Calculated properties

formula & case & method & remark & result \\
\hline
amorphous multicomponent oxide with In, Ga and Zn cations in a mole ratio of 3:1:1 & Zn atom (with a share of the trapped electrons; neighbours O at 1.91, 1.97 and 2.05 Å; nearest metal In at 2.52 Å; 4.36 Å from the defect) at interstitial H (charge -1; as a hydroxyl; nearest metals In at 2.4 Å, In at 2.7 Å, In at 2.7 Å, In at 3.0 Å and Ga at 3.2 Å) & DFT (r2SCAN) & not checked against measurements; a learned potential made the glass; the structure isn't a minimum in HSE06; it may ionize in a larger cell; metals trap two of the electrons, and in HSE06 such forms are almost never as stable as charge +1; without the cell's charged background, about 0.2 eV higher per unit of positive charge; with the core hole its sign may differ & initial-state chemical shift of the Zn 1s binding energy from its mean in the defect-free film 0.44 eV; ΔE$_B$(Zn 1s, initial state) with respect to the same site in the defect-free cell 0.31 eV \\
amorphous indium gallium oxide with an atomic In:Ga ratio of 1:2 & In atom (bonded to 6 O; 3.07 Å from the defect) at an O vacancy holding two H (charge +2; as one H on metal and a hydroxyl; the missing O was bonded to 3 Ga; nearest metals Ga at 1.8 Å, Ga at 2.3 Å, Ga at 2.7 Å, Ga at 3.0 Å and Ga at 3.0 Å) & DFT (r2SCAN) & not checked against measurements; a learned potential made the glass; without the cell's charged background, about 0.2 eV higher per unit of positive charge; with the core hole its sign may differ & initial-state chemical shift of the In 1s binding energy from its mean in the defect-free film 0.33 eV; ΔE$_B$(In 1s, initial state) with respect to the same site in the defect-free cell -0.04 eV \\